DFT results

When one impact of a neutral 50 eV Ar atom on Si(100)-(2×1), with one H on each dimer atom (incident along the normal, aimed at a point 0.1 Å from the middle of the widest gap between the top atoms, on a line that passes 1.91 Å from Si 1.2 Å below the top and 0.15 Å from Si 2.5 Å below the top, slab at 0 K, depths below the host's highest atom, negative above it) is calculated with r²SCAN molecular dynamics (remark: one trajectory, not a mean), the kinetic energy (KE) of the substrate atoms at a simulation time of 26.9 fs is 3.56 eV, the kinetic energy (KE) of the substrate atoms at a simulation time of 29.2 fs is 13.59 eV, the kinetic energy (KE) of the substrate atoms at a simulation time of 120.6 fs is 3.37 eV, the kinetic energy (KE) of the substrate atoms at a simulation time of 246 fs is 4.10 eV, the kinetic energy (KE) of the substrate atoms at a simulation time of 413.2 fs is 3.06 eV and the kinetic energy (KE) of the substrate atoms at a simulation time of 538.6 fs is 2.73 eV.